At the PBE+D3(BJ) level, neutral antisite N on the Cl sublattice (NCl) in Ti₂N₂ClBr (#160) (supercell of 24 atoms) shows a mean outward NN displacement Δr around the defect of 0.038 Å and a largest atomic shift in the host crystal of 0.261 Å.
At the r2SCAN meta-GGA level, a neutral missing W atom (VW) (8-fold site) in Nb₂W₃ (#69) (supercell of 35 atoms) shows a mean outward NN displacement Δr around the defect of -0.044 Å and a largest atomic shift in the host crystal of 0.072 Å.
According to DFT (PBE), neutral antisite I on the Br sublattice (IBr) in Cs₄I₃Br (#229) (supercell of 32 atoms) has a mean outward NN displacement Δr around the defect of 0.070 Å and a largest atomic shift in the host crystal of 0.070 Å.
According to PBE+D3(BJ), a neutral Ga vacancy in InGaTe2 (P-6m2) (32-atom cell) has a mean outward NN displacement Δr around the defect of -0.517 Å and a largest atomic shift in the host crystal of 1.251 Å.
According to DFT (PBEsol), a neutral missing Cr atom (VCr) in calcite-type chromium orthoborate (supercell of 40 atoms) has a mean outward NN displacement Δr around the defect of 0.182 Å and a largest atomic shift in the host crystal of 0.213 Å.
According to DFT (PBE), a neutral In vacancy (site 1 of 3) in InAlN2 (P3m1) (36-atom cell) has a mean outward NN displacement Δr around the defect of 0.100 Å and a largest atomic shift in the host crystal of 0.123 Å.
According to r2SCAN meta-GGA, a neutral Al-on-Ir antisite in B2 AlIr (Pm-3m) (32-atom cell) has a mean outward NN displacement Δr around the defect of 0.043 Å and a largest atomic shift in the host crystal of 0.050 Å.
At the DFT (PBEsol) level, a neutral missing Ge atom (VGe) (next to 6 Pd and 3 Ti) in TiPdGe (#157) (supercell of 27 atoms) shows a mean outward NN displacement Δr around the defect of -0.184 Å and a largest atomic shift in the host crystal of 0.327 Å.